- ZrCuIn (space group F-43m): the relaxation of a second structure type (r2SCAN) E_g (DFT, ZrBeSi-type) 0.00 eV
- half-Heusler ScPdBi: the relaxation of a second structure type (r2SCAN) E_g (DFT, ZrBeSi-type) 0.00 eV